Computed values

Q: What does r2SCAN with HSE06 band edges give for nitrogen substituting for silicon (N$_{\mathrm{Si}}$) in tetragonal Ga$_2$SeSi [No. 122]?
A: The transition level above valence band (+1/-1) is 1.23 eV and the transition level below conduction band (+1/-1) is 0.52 eV.

Task: estimate the r2SCAN with HSE06 band edges result for a nitrogen interstitial (N$_{\mathrm{i}}$) in orthorhombic N$_3$VZn$_2$ [No. 36].
Answer: transition level above valence band (+2/+1) 0.54 eV, transition level below conduction band (+2/+1) 1.81 eV, transition level above valence band (+1/0) 1.43 eV, transition level below conduction band (+1/0) 0.91 eV, transition level above valence band (0/-1) 1.84 eV and transition level below conduction band (0/-1) 0.50 eV

Q: What does r2SCAN with HSE06 band edges give for V on Ta's site in TaVO5 [P21/c] (site 4e at 0.06 0.25 0.36)?
A: The transition level above valence band (0/-1) is 2.60 eV, the transition level below conduction band (0/-1) is 1.00 eV, the transition level above valence band (-1/-2) is 3.01 eV and the transition level below conduction band (-1/-2) is 0.59 eV.

Task: estimate the r2SCAN with HSE06 band edges result for oxygen substituting for fluorine (O$_{\mathrm{F}}$) in tetragonal AsFSrZn [No. 129].
Answer: transition level above valence band (0/-1) 0.04 eV and transition level below conduction band (0/-1) 1.46 eV

Task: estimate the DD-RSH-CAM result for a niobium interstitial (Nb$_{\mathrm{i}}$) in T-yttrium niobate.
Answer: transition level above valence band (+1/0) 5.06 eV, transition level below conduction band (+1/0) 1.57 eV, transition level above valence band (0/-1) 5.30 eV and transition level below conduction band (0/-1) 1.33 eV

Task: estimate the DD-RSH-CAM result for a vanadium interstitial in orthorhombic ILaO$_9$V$_2$ [No. 57] (remark: further charges may be stable).
Answer: transition level above valence band (+5/+4) 0.79 eV, transition level below conduction band (+5/+4) 4.52 eV, transition level above valence band (+4/+3) 1.74 eV, transition level below conduction band (+4/+3) 3.57 eV, transition level above valence band (+3/+1) 3.01 eV and transition level below conduction band (+3/+1) 2.30 eV

Q: What does HSE06 give for fluorine substituting for oxygen (F$_{\mathrm{O}}$) in hexagonal O$_9$Si$_3$SnSr [No. 188] (12l site at (0.09, 0.4, 0.11))?
A: The transition level above valence band (+1/-1) is 4.57 eV and the transition level below conduction band (+1/-1) is 1.16 eV.

Q: What does HSE06 give for a sulfur interstitial (S$_{\mathrm{i}}$) in monoclinic As$_2$S$_2$Se [No. 14] (remark: further charges may be stable)?
A: The transition level above valence band (+2/0) is 0.10 eV and the transition level below conduction band (+2/0) is 1.69 eV.

Q: What does HSE06 give for an aluminum interstitial (Al$_{\mathrm{i}}$) in monoclinic Al$_2$P$_4$Sr$_3$ [No. 15]?
A: The transition level above valence band (0/-1) is 1.90 eV and the transition level below conduction band (0/-1) is 0.08 eV.

Task: estimate the HSE06 result for a missing oxygen atom (V$_{\mathrm{O}}$) in triclinic Bi$_2$O$_{21}$S$_6$ [No. 2] (2i position, fractional coordinates 0.27, 0.72, 0.44).
Answer: transition level above valence band (+2/0) 1.85 eV and transition level below conduction band (+2/0) 4.17 eV

Q: What does HSE06 give for Zr on Y's site in K7BaY2B15O30 [R32] (remark: further charges may be stable)?
A: The transition level above valence band (+1/0) is 5.54 eV and the transition level below conduction band (+1/0) is 0.64 eV.

Q: What does DD-RSH-CAM give for Sr vacancy in SrMgSbF [P4/nmm]?
A: The transition level above valence band (0/-1) is 0.03 eV, the transition level below conduction band (0/-1) is 1.94 eV, the transition level above valence band (-1/-2) is 0.13 eV and the transition level below conduction band (-1/-2) is 1.85 eV.